[DFT (r2SCAN)] LiHf6Zr10O29N (P1): shear modulus of elasticity = 94 GPa, Young's modulus of elasticity = 243 GPa
[DFT (r2SCAN)] SrTe2O7 (Imma), element: O, face: (1 1 0): formation energy of a surface O vacancy = -0.21 eV
[DFT (r2SCAN)] (111) Al10Cu2La surface (No. 69): specific surface energy = 1.00 J m⁻²
[DFT (r2SCAN)] O7Sc3Ta (No. 63): heat of formation = -3.54 eV atom⁻¹
[RPBE] Bi15Mg8PbTe32 (No. 8) (remark: on (001)): DFT-RPBE potential of zero charge (pzc) = 0.37 V, Cdl (RPBE) = 11.4 μF/cm²
[hybrid DFT (HSE06)] Mn2O12Sc2Si (No. 2): theoretical electronic band gap = 0.97 eV
[HSEsol] Ca7Ta16PoO48 (Fmm2): mean atomic volume = 12.8 Å³ per atom
[DFT (r2SCAN)] LiPbPd6 (No. 194): magnetization M = 0.00 μB/atom
[DFT (r2SCAN)] LaLuTeO6 (P212121): theoretical electronic band gap = 3.96 eV
[r²SCAN+rVV10] (110) As3Be4Ga3Ge2Te4 surface (No. 17): ionization potential = 5.17 eV
[DFT (r2SCAN)] Pt5Th3 (No. 189): magnetization M = 0.00 μB/atom
[DFT (r2SCAN)] Al2BeC2 (No. 160): shear modulus of elasticity = 130 GPa, Young's modulus of elasticity = 313 GPa
[DFT (r2SCAN)] Ag2Al4BiCuO12 (No. 71): magnetization M = 0.00 μB/atom
[hybrid DFT (HSE06)] F4InTl (No. 15): theoretical electronic band gap = 4.00 eV
[DFT (r2SCAN)] Li4Sr2CaSi2N6 (C2/m): compression modulus = 87 GPa
[DFT (PBEsol)] ordered CuIn0.75Ga1.25 (No. 127): density = 7.80 g/cm³, signed distance to the hull of all other phases (positive above) = 150 meV atom⁻¹, density of states at the Fermi level = 0.38 per eV per atom
[DFT (r2SCAN)] MgCdO2 (Pna21): mean atomic volume = 13.8 Å³ per atom
[r²SCANh] GeSr4Te2 (No. 122): theoretical smallest direct gap = 1.79 eV, theoretical band gap with SOC = 1.67 eV, density = 4.66 g/cm³, signed distance to the hull of all other phases (positive above) = 47 meV atom⁻¹
[DFT (r2SCAN)] (011) LaNi2Zn3 surface (No. 38), spin-unpolarized: specific surface energy = 1.04 J m⁻²
[DFT (r2SCAN)] RaCuAl4Si2 (R-3m): density = 4.40 g/cm³, E_coh per atom = 3.86 eV atom⁻¹, density of states at the Fermi level = 0.221 per eV per atom
[the study of adsorption in BEEF-vdW (on RPBE's structures)] (130) GaNb2Si3 surface (No. 5), slab: large: σ_BEEF-vdW(ΔE_ads(H)) = 0.07 eV
[hybrid DFT (HSE06)] Ba12Sr4Ca7GeMo8O48 (Cm): magnetization M = 0.00 μB/atom
[hybrid DFT (HSE06)] GeMg38O40 (No. 1): magnetization M = 0.00 μB/atom
[DFT (r2SCAN)] InMg4O65Te30 (No. 148): mean atomic volume = 14.6 Å³ per atom
[hybrid DFT (HSE06)] CGe11Mn11NaO36 (No. 1) (remark: the magnetic order is undecided): magnetization M = 0.07 μB/atom
[DFT (r2SCAN)] V6RhAl (Pm-3), dilute Cu solute: E_sol(Cu) = -0.12 eV, dissolution energy of copper at saturation = -0.12 eV, Cu-induced volume change per dopant atom = -3.0 Å^3, heat of solution at saturation minus that from the element = 0.00 eV
[r²SCAN+U] FeNbO4 (No. 12): largest atom-resolved magnetic moment = 3.93 μ_B, spontaneous magnetization = 0.00 T, FM stabilisation energy against the most favourable competing order = -86 meV per magnetic atom
[DFT (r2SCAN)] Hf2Sb (No. 12): magnetization M = 0.00 μB/atom
[r²SCAN+rVV10] Ag2SSnTe2 (No. 36): theoretical smallest direct gap = 0.25 eV
[DFT (r2SCAN)] Al3CuNi2 (No. 164), neutral Cu vacancy: change in net spin moment caused by a single vacancy = 0.00 μ_B
[DFT (r2SCAN)] CuGeNd (No. 109): heat of formation = -0.70 eV atom⁻¹
[DFT (r2SCAN)] (001) Ag2MgSSe3Si surface (No. 8): specific surface energy = 0.32 J m⁻²